Calculated properties

We ran r2SCAN+rVV10//rev-vdW-DF2 on the reaction CHCCHCC* → CHCC* + CHC* on Al/Ir-terminated IrAl(110) precovered with 15.6 Al per nm² (1.02 nm² cell) (remark: the same calculation in rev-vdW-DF2 missed its lab check on clean surfaces' barriers; the surface itself rearranges; the barrier may be too high, as the path starts above the reactants' lowest state) and found that its E_a from the adsorbed reactant is 1.84 eV.
When the reaction Ni(CH2CHCH2)(Cp)* → Ni(cyclo[CCHCHCHCH])(CH2CHCH2)* + H* on Al-terminated NiAl(100) is calculated with optB88-vdW//rev-vdW-DF2 (remark: the same calculation in rev-vdW-DF2 missed its lab check), the E_a from the adsorbed reactant is 1.18 eV and the transition-state energy relative to the gas-phase reactant is -2.61 eV.